Simulation summary

## chalcopyrite As2CdGe, (110) face, film 4.3 angstroms in thickness
HSE06 hybrid DFT results
valence band maximum below the vacuum level: 5.72 eV

## PbPt2S3Se5Sn, 2D sheet
HSE03 results
remark: doubtful
valence band maximum below the vacuum level: 6.22 eV

## CdTe, film with its surfaces parallel to the (110) planes, thickness ≈ 12 Å, S substituted for the outermost Te
r2SCAN meta-GGA results
valence band maximum below the vacuum level: 5.65 eV

## GaInSe2 (Cm), 2D sheet, 2 monolayers
PBE+rVV10L results
valence band maximum below the vacuum level: 5.57 eV

## rhombohedral Bi (R-3m), (11-20) face, film 6.8 angstroms in thickness
DFT (PBEsol) results
valence band maximum below the vacuum level: 4.48 eV

## GeO4Si (Cmmm), (100) face, film 12.3 angstroms in thickness
DFT-LDA results
valence band maximum below the vacuum level: 8.34 eV

## SSeSn2 (Amm2), 2D sheet, 4 monolayers
rev-vdW-DF2 results
remark: doubtful
valence band maximum below the vacuum level: 4.13 eV

## Si3Sn (Fmm2), (010) face, 4.8 Å slab, dangling bonds saturated with H
HSE06@PBE results
valence band maximum below the vacuum level: 5.32 eV